Simulation summary

compound, method, remark, bond strength as the dissociation enthalpy at T = 298 K [kJ/mol]
the gas-phase reaction ZrCp(OEt)3 → ZrCp(OEt)2 + OEt, CCSD(T)//PBE0-D3(BJ), not checked against measurements, 451.1